First-principles data

Calculations on an oxygen vacancy defect neighboring a nitrogen atom occupying an oxygen lattice site (Vac_O–N_O) in cubic yttria [Ia-3, No. 206] (charge state +1) with r²SCAN (remark: such values missed their lab check, which had only other elements) yield an Y 3d E_B(defective) − E_B(pristine) in the initial-state picture for an atom 1.8 Å from the defect centre of -0.17 eV, a mean initial-state Y 3d binding energy shift of 2 atoms at 3.0 Å from the defect centre, relative to the pristine crystal of -0.11 eV, a mean initial-state Y 3d binding energy shift of 2 atoms at 3.1 Å from the defect centre, relative to the pristine crystal of 0.54 eV, an initial-state Y 3d core-level binding-energy shift relative to the perfect crystal (single atom 3.8 Å from the defect center, lower value of the 2 inequivalent sites at that distance) of 0.15 eV and an initial-state chemical shift of the yttrium 3d binding energy, referenced to the perfect lattice, for the atom with the higher value of 2 distinct kinds lying 3.8 Å from the centre of the defect of 0.37 eV.